Computed values

- LaNi2Be2 (I4/mmm): r2SCAN meta-GGA magnetic moment 0.00 μB per atom
- La2Pt2InGe2Sb (Immm): r2SCAN meta-GGA computed band gap 0.00 eV